Within PW91, the (111) surface of AuBi2 [Fm-3m] (4.1 Å film) (remark: doubtful: it includes the strain energy of another functional's geometry) is found to have a surface energy γ of 0.35 J m-2.